Computed values

| Compound | Symmetry | Case | Theory | Result |
|---|---|---|---|---|
| tetragonal ErFe2Ga2C | P4/mmm | - | DFT (r2SCAN) | shear modulus 83 GPa; Young's modulus 204 GPa |
| Mg3PbO | Pm-3m | (111) surface | r2SCAN+rVV10 | surface energy per unit area 0.87 J/m² |
| NbTeS<sub>4</sub> | P2<sub>1</sub>/c, #14 | - | vdW-DF3-opt2 | calculated density 4.19 g cm⁻³; decomposition energy ΔE<sub>d</sub> (compound minus competing phases) 59 meV per atom; D(E<sub>F</sub>) 0.16 per eV per atom |
| Zn2SnSiP4 | I-4 | - | DFT (r2SCAN) | net spin moment 0.00 μB/atom |
| ZrCuPS | Pnma | - | DFT (r2SCAN) | net spin moment 0.00 μB/atom |
| AgBSe2 | Pna21 | - | hybrid DFT (HSE06) | theoretical bandgap 2.74 eV |
| Ba<sub>2</sub>CdTaO<sub>6</sub> | Fm-3m, #225 | - | DFT (r2SCAN) | calculated density 7.48 g cm⁻³; decomposition energy ΔE<sub>d</sub> (compound minus competing phases) 80 meV per atom; crystal binding energy relative to isolated atoms 5.67 eV per atom; D(E<sub>F</sub>) 0.51 per eV per atom |
| ZnBe<sub>4</sub>O<sub>5</sub> | P2<sub>1</sub>, #4 | - | DFT (r2SCAN) | shear modulus 126 GPa; Young's modulus 314 GPa |
| Ge<sub>2</sub>WN<sub>4</sub> | P6<sub>3</sub>/mmc, #194 | - | DFT (r2SCAN) | net spin moment 0.00 μB/atom |
| Pb<sub>2</sub>HfTiO<sub>6</sub> | Pc, #7 | - | DFT (r2SCAN) | atomic volume 13.6 A^3/atom |
| BiInS | C2/m, #12 | - | r2SCAN+rVV10 | net spin moment 0.00 μB/atom |
| NiPd(BO3)2 | R-3 | - | r2SCAN+U | atomic volume 9.0 A^3/atom |
| Y<sub>4</sub>N<sub>3</sub> | I-43m, #217 | - | DFT-PBEsol | ΔH<sub>f</sub> -1.60 eV per atom |
| SrMg3Zn2 | P6/mmm | - | DFT (r2SCAN) | ratio of the second-largest to the largest principal plasma energy 0.79; solar absorptance of a flat surface 24 %; visible light transmission (VLT) at 10 nm film thickness 33 %; plasmonic quality factor −ε<sub>1</sub>/ε<sub>2</sub> at 350 nm 1.54; R at 350 nm 71 %; 350 nm reflectivity contrast between light polarizations 6 points |
| Sn<sub>5</sub>Sb<sub>2</sub> | R-3m, #166 | - | r2SCAN, from the Fermi surface | r2SCAN mean plasma frequency ω<sub>p</sub> 8.76 eV |
| Zn<sub>3</sub>BeSe<sub>4</sub> | P-43m, #215 | - | r2SCAN+rVV10 | shear modulus 35 GPa; Young's modulus 89 GPa |